DFT results

compound  system  theory  remark  result
V_O near the Si4O5N2/Si(001) interface  0.6 Å into the amorphous Si4O5N2 from interface 1  TASK  one site in one model; one charge is only metastable; the same calculation in HSE06 missed its lab check  (+2/+1) charge transition level above the Si VBM -0.42 eV; (+2/0) charge transition level above the Si VBM -0.67 eV; (+1/0) charge transition level above the Si VBM -0.92 eV; (0/-1) charge transition level above the Si VBM 1.35 eV; (-1/-2) charge transition level above the Si VBM 1.97 eV
an N vacancy with added 2 H near the interface of Si3N4 on Si(001)  3.7 Å into the amorphous Si3N4 from interface 1  HSE06  one site in one model; one charge is only metastable; the glass itself may hold the carrier; the passivant doesn't stay bonded at the defect; the defect moves or rebonds away from this site; this method missed its lab check  (+3/+1) charge transition level above the Si VBM -0.44 eV
interstitial O near the Si(001)/HfO2 interface  0.7 Å into the Si from interface 1, the upper (001) face of Si against HfO2, bonded to 2 Hf + 1 Si at charge 0, bonded to 3 Hf at charge -2  r2SCAN  one site in one model; one charge is only metastable; includes a wider rearrangement of the stack; the defect moves or rebonds away from this site; not converged with the cell's size; its depth differs with its charge; the same calculation in HSE06 missed its lab check  (0/-2) charge transition level above the Si VBM 1.20 eV
N on Si's site near the interface of SiO2 on Si(001) (model 3)  3.9 Å into the Si from interface 1  HSE06  one site in one model; one charge is only metastable; this method missed its lab check  (+1/0) charge transition level above the Si VBM -0.03 eV
interstitial Cl near the interface of HfO2/SiO2 on Si(001) (model 2)  1.7 Å into the amorphous SiO2 from interface 4, the lower (001) face of Si against SiO2, bonded to 1 Si at charge +1, bonded to 1 Hf + 1 Si at charge -1  HSE06  one site in one model; its rebonding leaves an atom further out short of a bond; not converged with the cell's size; this method missed its lab check  (+1/0) charge transition level above the Si VBM 0.26 eV; CTL (+1/0) depth below the Si CBM 0.86 eV; +1/0 trap level above the valence band edge of amorphous HfO2 3.01 eV; EC − Et (+1/0, a-HfO2) 2.55 eV; +1/0 trap level above the valence band edge of amorphous SiO2 3.95 eV; EC − Et (+1/0, a-SiO2) 3.53 eV
interstitial O near the Si(001)/Al2O3 interface  0.6 Å into the Si from interface 2, the lower (001) face of Si against Al2O3, bonded to 2 Si at charge 0, bonded to 2 Al at charge -2  HISS  one site in one model; one charge is only metastable; not converged with the cell's size; its depth differs with its charge; the same calculation in HSE06 missed its lab check  (0/-1) charge transition level above the Si VBM 2.45 eV; (0/-2) charge transition level above the Si VBM 1.62 eV
Si2N2O/Si(001) interface  Si dangling bond (backed by three Si, a centre of the Pb family) with N in place of the Si near the interface, 0.9 Å into the Si from interface 1  TASK  one site in one model; one charge is only metastable; the same calculation in HSE06 missed its lab check  (-1/-2) charge transition level above the Si VBM 1.03 eV
interstitial H near the interfaces of the ZrO2/SiO2 stack on Si(001)  2.0 Å into the amorphous ZrO2 from interface 3, the second interface of SiO2 with ZrO2, bonded to 1 O at charge +1, bonded to 2 Zr at charge -1  r2SCAN  one site in one model; not converged with the cell's size; its depth differs with its charge; the same calculation in HSE06 missed its lab check  (+1/-1) charge transition level above the Si VBM 0.14 eV
interstitial H near the interfaces of the Hf0.5Zr0.5O2/SiO2 stack on Si(001)  0.6 Å into the amorphous SiO2 from interface 2, the first interface of SiO2 with Hf0.5Zr0.5O2, bonded to 1 O at charge +1, bonded to 1 Hf at charge -1  TASK  one site in one model; one charge is only metastable; the H stays a proton, with its electrons on the stack's own atoms; the same calculation in HSE06 missed its lab check  (+1/0) charge transition level above the Si VBM 1.19 eV